DFT results

- diffusion of ruthenium along the Σ5 (310)[001] symmetrical tilt grain boundary in body-centered cubic molybdenum: RPBE (remark: the same calculation in r2SCAN missed its lab check) relative energy of substitutional Ru, referenced to the most stable Ru state there 0.00 eV, ΔE_int for Ru (interstitial or interstitialcy, relative to the most stable Ru state there) 1.44 eV
- Ru GB diffusion, Σ5 (001) twist boundary in fcc Ir: r2SCAN meta-GGA (remark: this method missed its lab check) relative energy of substitutional Ru, referenced to the most stable Ru state there 0.00 eV, energy difference between the substitutional Ru–vacancy pair on Ir sites and the most stable state of Ru there 1.13 eV, ΔE_int for Ru (interstitial or interstitialcy, relative to the most stable Ru state there) 2.66 eV